Calculated properties

With r2SCAN+rVV10, we obtain for a Ti-for-Al substitution (Ti_Al) in GaAlSb2 (P-4m2) (an ordered alloy) a minimum Ti–Sb interatomic distance in charge state +1 of 2.68 Å, an off-center displacement of Ti (charge state +1) of 0.04 Å, a minimum Ti–Sb interatomic distance in charge state 0 of 2.71 Å, an off-center displacement of Ti (charge state 0) of 0.04 Å, a minimum Ti–Sb interatomic distance in charge state -1 of 2.72 Å and an off-center displacement of Ti (charge state -1) of 0.02 Å.